DFT results

compound & symmetry & case & theory & static k value \\
\hline
Mg5SSeTe3 & R3m, No. 160 & -1.6% uniaxial strain along [0001] & r2SCAN & 7 \\
Rb2Pt & Fm-3m, No. 225 & - & PBEsol & 8 \\
InGaZnO4 & R3m, No. 160 & +1.5% uniaxial strain along [1-100], other dimensions held & r2SCAN & 11 \\
LiPbIrH6 & F-43m, No. 216 & - & PBEsol & 54 \\
Mg2ZrO4 & Pbam, No. 55 & - & r2SCAN+D3(BJ) & 17 \\
SnSi5C6 & P3m1 & - & PBEsol & 11 \\
CaSb2O6 & C2/m, No. 12 & on the lattice of CaV2O6 & PBEsol & 11 \\
Cs2NaInH6 & Fm-3m & - & r2SCAN+D3(BJ)-ATM & 9 \\